{"formula": "Ni2Si", "sg": "Pnma", "case": "vacancy-mediated migration of Ca, Ni-site species + V_Ni pair, cell setting with b < a < c", "xc": "DFT (r2SCAN)", "Bader charge of Ca in the lowest-energy configuration [e]": 1.18, "Ca magnetic moment in the lowest-energy configuration [Bohr magnetons]": 0, "defect relaxation volume in the ground state [Å³]": 10.2, "nearest calcium-nickel separation in the lowest-energy state [Å]": 2.63, "nearest calcium-silicon separation in the lowest-energy state [Å]": 2.65}
{"formula": "α-Al2O3", "sg": "R-3c", "case": "Si_Al-Ca_Al complex, charge 0, atom: Ca with 6 O at 2.07 to 2.33 Å, part of the defect", "xc": "DFT (r2SCAN)", "net Bader charge on Ca in the ground state [e]": 1.50}